transition-state theory on HSE06-D3(BJ)//r2SCAN+rVV10 with a ωB97M-V cluster correction gives the reaction Si2H6(g) → SiH3* + SiH3* (dissociative adsorption) at the two atoms of one dimer (bare Si and bare Si) on Si(001)-(2×1):Br surface, apart from the reacting sites (2.36 nm² simulation cell) (remark: r2SCAN+rVV10 missed its lab check on barriers) a log10 of the rate of crossing the barrier in s⁻¹ (from the gas at 1 Torr, per free site, 400 °C) of -0.3, a log10 of the rate of crossing the barrier in s⁻¹ (from the gas at 1 Torr, per free site, 600 °C) of 0.1, a log10 of the rate of crossing the barrier in s⁻¹ (from the gas at 1 Torr, per free site, 800 °C) of 0.3, a log10 of the rate of crossing the barrier in s⁻¹ (from the gas at 1 Torr, per free site, 1000 °C) of 0.5, a log10 of the rate constant of crossing the barrier in s⁻¹ (from the adsorbed state, 400 °C) of 5.9 and a log10 of the rate constant of crossing the barrier in s⁻¹ (from the adsorbed state, 600 °C) of 7.3.
transition-state theory on rev-vdW-DF2//r2SCAN+rVV10 gives the reaction Hf-O-H* + GaMe3 → Hf-O-GaMe2* + CH4 (next cycle's ligand exchange; following O-H* + HfCl4 → O-HfCl3* + HCl and then O-HfCl3* + H2O → O-HfCl2(OH)* + HCl and then O-HfCl2(OH)* + H2O → O-HfCl(OH)2* + HCl and then O-HfCl(OH)2* + H2O → O-Hf(OH)3* + HCl; the grafted Hf is bonded to one O and one OH of the surface) on silanol-terminated SiO2(101) in the α-cristobalite structure, αOH = 4.9 OH/nm² (single silanols only) (1.63 nm² simulation cell) (remark: r2SCAN+rVV10 missed its lab check on barriers) a log10 of the rate of crossing the barrier in s⁻¹ (from the gas at 1 Torr, per free site, 100 °C) of -0.4, a log10 of the rate of crossing the barrier in s⁻¹ (from the gas at 1 Torr, per free site, 200 °C) of -0.5, a log10 of the rate of crossing the barrier in s⁻¹ (from the gas at 1 Torr, per free site, 300 °C) of -0.5, a log10 of the rate of crossing the barrier in s⁻¹ (from the gas at 1 Torr, per free site, 400 °C) of -0.5, a log10 of the rate constant of crossing the barrier in s⁻¹ (from the adsorbed state, 100 °C) of 3.9 and a log10 of the rate constant of crossing the barrier in s⁻¹ (from the adsorbed state, 200 °C) of 5.6.